Computed values

[DFT-PBEsol] Ti4PtPd (P4/mmm): c33 = 214.3 GPa, c44 = 98.35 GPa, ν (Hill average) = 0.302, polycrystalline P-wave velocity = 5.509 km s⁻¹, polycrystalline transverse sound velocity = 2.934 km s⁻¹, ΘD (elastic) = 391.1 K
[DFT-PBEsol] Zr8Pd (I4/mmm): c33 = 125.1 GPa, c44 = 32.78 GPa, ν (Hill average) = 0.393, polycrystalline P-wave velocity = 4.325 km s⁻¹, polycrystalline transverse sound velocity = 1.816 km s⁻¹, ΘD (elastic) = 221.9 K
[DFT-PBEsol] CdZn3O4 (P-4m2): c33 = 161.3 GPa, c44 = 42.35 GPa, ν (Hill average) = 0.397, polycrystalline P-wave velocity = 5.377 km s⁻¹, polycrystalline transverse sound velocity = 2.222 km s⁻¹, ΘD (elastic) = 320.3 K
[HSE03] TaGeP (P4/nmm): c33 = 433.8 GPa, c44 = 98.81 GPa, ν (Hill average) = 0.224, polycrystalline P-wave velocity = 5.807 km s⁻¹, polycrystalline transverse sound velocity = 3.465 km s⁻¹, ΘD (elastic) = 454.9 K
[DFT-PBEsol] HfZrRh6 (P4/mmm): c33 = 351.2 GPa, c44 = 164.8 GPa, ν (Hill average) = 0.279, polycrystalline P-wave velocity = 5.752 km s⁻¹, polycrystalline transverse sound velocity = 3.187 km s⁻¹, ΘD (elastic) = 430.3 K
[hybrid DFT (HSE06)] SrLaIr2P2 (P-3m1): c33 = 137.7 GPa, c44 = 36.24 GPa, ν (Hill average) = 0.341, polycrystalline P-wave velocity = 4.390 km s⁻¹, polycrystalline transverse sound velocity = 2.156 km s⁻¹, ΘD (elastic) = 260.8 K
[DFT-PBEsol] NbPdGa (P6_3/mmc): c33 = 267.6 GPa, c44 = 49.41 GPa, intraband plasma frequency ωp (isotropic average) = 5.130 eV, free-carrier plasma energy in the ab plane = 3.509 eV, Drude plasma frequency for light polarized along c = 7.370 eV, bulk resistivity × MFP, directional mean = 9.838 10⁻¹⁶ Ω m²
[DFT-PBEsol] Y2NiPtC (P4/mmm): c33 = 339.8 GPa, c44 = 37.91 GPa, intraband plasma frequency ωp (isotropic average) = 4.164 eV, free-carrier plasma energy in the ab plane = 3.654 eV, Drude plasma frequency for light polarized along c = 5.030 eV, bulk resistivity × MFP, directional mean = 14.21 10⁻¹⁶ Ω m²
[hybrid DFT (HSE06)] La2TeS (P63/mmc): c33 = 116.3 GPa, c44 = 57.45 GPa, ν (Hill average) = 0.274, polycrystalline P-wave velocity = 4.404 km s⁻¹, polycrystalline transverse sound velocity = 2.456 km s⁻¹, ΘD (elastic) = 263.9 K
[DFT (LDA)] Cs2SnH6 (P-3m1): c33 = 28.03 GPa, c44 = 14.59 GPa, ν (Hill average) = 0.252, polycrystalline P-wave velocity = 2.990 km s⁻¹, polycrystalline transverse sound velocity = 1.722 km s⁻¹, ΘD (elastic) = 225.6 K
[DFT-PBEsol] CuInCl4 (I-4): c33 = 16.08 GPa, c44 = 7.16 GPa, polycrystalline P-wave velocity = 1.831 km s⁻¹, polycrystalline transverse sound velocity = 1.147 km s⁻¹, ΘD (elastic) = 125.1 K
[DFT-PBEsol] Y2NiN2 (I4/mmm): c33 = 350.8 GPa, c44 = 62.93 GPa, bulk resistivity × MFP, basal plane = 70.60 10⁻¹⁶ Ω m², ν (Hill average) = 0.254, polycrystalline P-wave velocity = 6.632 km s⁻¹, polycrystalline transverse sound velocity = 3.806 km s⁻¹
[DFT-PBEsol] otavite (CdCO3) (R-3c), at 1.5 GPa: c33 = 106.3 GPa, c44 = 37.04 GPa, ν (Hill average) = 0.353, polycrystalline P-wave velocity = 5.596 km s⁻¹, polycrystalline transverse sound velocity = 2.668 km s⁻¹, ΘD (elastic) = 397.9 K
[DFT-PBEsol] CuTa2Sb3 (P-4m2): c33 = 266.2 GPa, c44 = 87.14 GPa, ν (Hill average) = 0.256, polycrystalline P-wave velocity = 4.702 km s⁻¹, polycrystalline transverse sound velocity = 2.692 km s⁻¹, ΘD (elastic) = 332.2 K
[rVV10] Ni5PTe2 (I4/mmm): c33 = 56.94 GPa, c44 = 27.16 GPa, ν (Hill average) = 0.301
[hybrid DFT (HSE06)] Zr2VC3 (P-3m1): c33 = 527.7 GPa, c44 = 201.1 GPa, ν (Hill average) = 0.206, polycrystalline P-wave velocity = 8.932 km s⁻¹, polycrystalline transverse sound velocity = 5.432 km s⁻¹, ΘD (elastic) = 793.7 K
[DFT-PBEsol] Ta4AuSiC2 (P-6m2): c33 = 339.4 GPa, c44 = 131.7 GPa, ν (Hill average) = 0.326, polycrystalline P-wave velocity = 4.996 km s⁻¹, polycrystalline transverse sound velocity = 2.538 km s⁻¹, ΘD (elastic) = 351.1 K
[DFT-PBEsol] LiZnSbO4 (I-4): c33 = 94.90 GPa, c44 = 34.27 GPa, ν (Hill average) = 0.351
[DFT-PBEsol] In4Al2PAs5 (P3m1): c33 = 126.1 GPa, c44 = 24.34 GPa, ν (Hill average) = 0.293, empirically predicted hardness HV = 4.515 GPa, polycrystalline P-wave velocity = 4.554 km s⁻¹, polycrystalline transverse sound velocity = 2.465 km s⁻¹
[DFT-PBEsol] LaNiSiN (P4/nmm): c33 = 288.2 GPa, c44 = 78.83 GPa, ν (Hill average) = 0.297, polycrystalline P-wave velocity = 6.065 km s⁻¹, polycrystalline transverse sound velocity = 3.261 km s⁻¹, ΘD (elastic) = 440.5 K
[BEEF-vdW] Zr4PdAu (P4/mmm): c33 = 133.2 GPa, c44 = 68.87 GPa, ν (Hill average) = 0.332, polycrystalline P-wave velocity = 4.490 km s⁻¹, polycrystalline transverse sound velocity = 2.251 km s⁻¹, ΘD (elastic) = 272.5 K
[LC-ωPBE] CdBeZn2S4 (P3m1): c33 = 184.4 GPa, c44 = 28.75 GPa, ν (Hill average) = 0.320, polycrystalline P-wave velocity = 5.601 km s⁻¹, polycrystalline transverse sound velocity = 2.881 km s⁻¹, ΘD (elastic) = 359.4 K
[DFT-PBEsol] Ag3Au3O4 (R-3m): c33 = 81.82 GPa, c44 = 10.06 GPa, highest Γ-point phonon frequency of the simulation cell = 598.6 cm⁻¹, energy relative to the composition-weighted average of Au3O2 and Ag3O2 in their R-3m forms = -1.770 meV per atom, ν (Hill average) = 0.408, polycrystalline P-wave velocity = 2.740 km s⁻¹
[DFT-PBEsol] Ba3CaMg2 (P4/mmm): c33 = 20.08 GPa, c44 = 16.64 GPa, intraband plasma frequency ωp (isotropic average) = 2.630 eV, free-carrier plasma energy in the ab plane = 2.876 eV, bulk resistivity × MFP, directional mean = 25.36 10⁻¹⁶ Ω m², bulk resistivity × MFP, basal plane = 21.53 10⁻¹⁶ Ω m²
[DFT-PBEsol] NiAu2AgIn (P3m1): c33 = 192.6 GPa, c44 = 27.60 GPa, ν (Hill average) = 0.435, polycrystalline P-wave velocity = 3.421 km s⁻¹, polycrystalline transverse sound velocity = 1.164 km s⁻¹, ΘD (elastic) = 150.7 K
[DFT-PBEsol] Zr3Mo2 (R-3m): c33 = 234.0 GPa, c44 = 52.82 GPa, intraband plasma frequency ωp (isotropic average) = 4.248 eV, Drude plasma frequency for light polarized along c = 5.280 eV, bulk resistivity × MFP, directional mean = 10.64 10⁻¹⁶ Ω m², bulk resistivity × MFP, basal plane = 13.76 10⁻¹⁶ Ω m²
[DFT-PBEsol] SnGe4Pb (P3m1): c33 = 97.74 GPa, c44 = 25.81 GPa, ν (Hill average) = 0.271, polycrystalline P-wave velocity = 3.782 km s⁻¹, polycrystalline transverse sound velocity = 2.121 km s⁻¹, ΘD (elastic) = 232.4 K
[hybrid DFT (HSE06)] LaSc2NO2 (P-3m1): c33 = 302.6 GPa, c44 = 125.2 GPa, ν (Hill average) = 0.199, polycrystalline P-wave velocity = 7.577 km s⁻¹, polycrystalline transverse sound velocity = 4.644 km s⁻¹, ΘD (elastic) = 652.5 K
[hybrid DFT (HSE06)] LaPdGe2Si (I4mm): c33 = 152.3 GPa, c44 = 58.90 GPa, ν (Hill average) = 0.327, polycrystalline P-wave velocity = 4.707 km s⁻¹, polycrystalline transverse sound velocity = 2.389 km s⁻¹, ΘD (elastic) = 296.6 K
[hybrid DFT (HSE06)] Sr2PdAgN (P4/mmm): c33 = 150.7 GPa, c44 = 24.19 GPa, ν (Hill average) = 0.283, polycrystalline P-wave velocity = 4.102 km s⁻¹, polycrystalline transverse sound velocity = 2.256 km s⁻¹, ΘD (elastic) = 264.6 K
[DFT-PBEsol] LaTaNi2Ge2 (P-3m1): c33 = 170.7 GPa, c44 = 66.88 GPa, intraband plasma frequency ωp (isotropic average) = 3.300 eV, free-carrier plasma energy in the ab plane = 3.652 eV, Drude plasma frequency for light polarized along c = 2.446 eV, bulk resistivity × MFP, directional mean = 14.54 10⁻¹⁶ Ω m²
[DFT-PBEsol] AlPbO3 (P-31m): c33 = 113.1 GPa, c44 = 13.06 GPa, ν (Hill average) = 0.319